Calculated properties

1. Mo (Im-3m), cleavage through a sheet of Re on Mo sites in the (100) plane, 2.52 Re per nm² or 1 per 4 primitive cells of the plane, neutral cell, cut between atomic planes 1.58 Å apart: DFT (r2SCAN) (remark: not checked against measurements; r2SCAN probably overstates the clean faces' magnetism) change in the rigid work of separation per Re atom (from the pure crystal's) 0.26 eV, peak traction (in rigid separation) 43.7 GPa, relative change in the peak traction (from the pure crystal's) 1.9 %